First-principles data

VNi6Si (P4/mmm)
functional: DFT-HSE06
DOS within ~0.4 eV of E$_{F}$: 0.505 states/eV per atom